Simulation summary

| Formula | Functional | Shear modulus μ [GPa] | Young modulus [GPa] |
|---|---|---|---|
| monoclinic titanium(II) oxide | r2SCAN+U | 110 | 274 |